First-principles data

- tetragonal intermetallic NiAgCu2 (I-4m2, No. 119), (100)-oriented surface, slab thickness = 5.5 Å: r2SCAN meta-GGA E_surf 1.61 J m-2
- monoclinic Sn2Ge2C (Cm, No. 8), (010)-oriented surface, slab thickness = 5.9 Å: DFT (PBE) E_surf 0.28 J m-2
- orthorhombic Sc2GaN3 (scandium gallium nitride) (Immm, No. 71), (010)-oriented surface, slab thickness = 4.5 Å: DFT (PBE) (remark: doubtful: it includes the strain energy of another functional's geometry) E_surf 0.82 J m-2
- orthorhombic TaNbAsP (Imm2, No. 44), (100)-oriented surface, slab thickness = 6.7 Å: DFT (PBEsol) E_surf 2.63 J m-2
- TiIrSi2 (P21/m), (001) surface, 12.0 Å film: DFT (PBEsol) E_surf 2.11 J m-2
- SnCd2Te3 (I4/mmm), (100) surface, 4.4 Å film: PET-OMat-S (machine-learned potential) E_surf 0.11 J m-2
- monoclinic Ru2GeSi (P21, No. 4), (100)-oriented surface, slab thickness = 14.4 Å: DFT (PBE) E_surf 1.76 J m-2
- tetragonal GaSnTe2 (gallium tin telluride) (P4/mmm, No. 123), (110)-oriented surface, slab thickness = 12.2 Å: r2SCAN meta-GGA E_surf 0.16 J m-2
- BaSn (Cmcm), (001) surface, 9.5 Å film: MACE-MPA-0 (machine-learned potential) E_surf 0.46 J m-2
- β-MnO2 (P42/mnm), (100) surface, 8.9 Å film: DFT (PBE) (remark: not the ground state) E_surf 0.84 J m-2
- fluorite-type CoSi2 (Fm-3m), (110) surface, 3.8 Å film: DFT (PBEsol) E_surf 1.87 J m-2
- w-boron nitride, (11-20)-oriented surface, slab thickness = 7.7 Å: DFT (PBE) E_surf 2.17 J m-2
- tetragonal intermetallic YAg2 (I4/mmm, No. 139), (100)-oriented surface, slab thickness = 5.4 Å: PET-OMat-S (machine-learned potential) E_surf 1.18 J m-2
- Al (Fm-3m), (110) surface, 14.2 Å film: WC E_surf 1.12 J m-2; vs observed: Al (Fm-3m): mean surface energy = 1.14 J/m² (at 23-32% of melting temperature, possibly oxidized surface, void annealing)
- Ni2In-type Zr2Al, (11-20)-oriented surface, slab thickness = 9.7 Å: DFT (PBE) (remark: doubtful: it includes the strain energy of another functional's geometry) E_surf 1.76 J m-2
- hexagonal intermetallic Re3Co (P63/mmc, No. 194), (10-10)-oriented surface, slab thickness = 13.8 Å: PET-OMat-S (machine-learned potential) E_surf 3.20 J m-2
- orthorhombic ZrPtSi (zirconium platinum silicide) (Pnma, No. 62), (001)-oriented surface, slab thickness = 3.8 Å: DFT-LDA (remark: doubtful: it includes the strain energy of another functional's geometry) E_surf 2.59 J m-2
- MgCd4S4Te (I-4m2), (100) surface, 8.6 Å film: PET-OMat-S+D3(BJ) (machine-learned potential) E_surf 0.51 J m-2
- tetragonal intermetallic ScVMnCo (P4mm, No. 99), (110)-oriented surface, slab thickness = 4.1 Å: DFT (PBEsol) (remark: doubtful) E_surf 2.07 J m-2
- monoclinic ZrHfSi2 (zirconium hafnium silicide) (P21/m, No. 11), (010)-oriented surface, slab thickness = 5.6 Å: DFT (PBEsol) E_surf 2.06 J m-2
- hexagonal intermetallic PdAu (P-6m2, No. 187), (11-20)-oriented surface, slab thickness = 5.6 Å: EAM (force field) E_surf 1.40 J m-2
- L12 scandium trialuminide (Pm-3m, No. 221), (111)-oriented surface, slab thickness = 11.8 Å: WC (remark: doubtful: it includes the strain energy of another functional's geometry) E_surf 1.38 J m-2
- B20 cobalt monosilicide, (001)-oriented surface, slab thickness = 6.6 Å: WC (remark: doubtful: it includes the strain energy of another functional's geometry) E_surf 2.37 J m-2
- marcasite-type iron diselenide (Pnnm, No. 58), (100)-oriented surface, slab thickness = 11.8 Å: SCAN (remark: doubtful: it includes the strain energy of another functional's geometry) E_surf 1.79 J m-2